DFT results

At the PBEsol level, Ni3Ag5Au4In4 [P-43m] shows a theoretical band gap of 0.00 eV.